InGeSb2 (R-3m), fixed InSnSb2 cell by HISS → DOS within ~0.2 eV of E_F 0.490 states/eV per atom, Fermi-surface average of v_F 9.856 10⁵ m/s
V2MnFeRu4 (I4/mmm) by r²SCAN+rVV10 → DOS within ~0.2 eV of E_F 0.649 states/eV per atom, electron spin polarization in an energy window around E_F 8.53 %, maximum local spin moment 3.517 Bohr magnetons